We ran r²SCAN on a (001) slab of LiFeSi2O6 [C2/c] (9.9 Å thick) (remark: not the ground state) and found that its net magnetic moment is 0.50 μB per atom.
When the (110) surface of CaLa2Pt2PdSn3 [Amm2] (7.9 Å film) is calculated with r²SCAN (remark: doubtful), the density of states within about 0.2 eV of the Fermi level is 0.508 states/eV per atom.
When Sr incorporated on the Ca sublattice (SrCa) in BaCaLa2Rh [P2/m] (substitution level 1/6) is calculated with PET-OMAD-S (machine-learned potential), the substitution energy is 0.29 eV.
We ran OFR2 on a neutral vacancy on the Si sublattice (VSi) in FeAlSi [I4mm] (supercell of 27 atoms) and found that its density of states within about 0.4 eV of the Fermi level is 0.247 states/eV per atom, its spin polarisation near the Fermi level is 61.11 %, its net spin moment of the cell is 5 μB and its largest spin moment on one atom is 0.817 μB.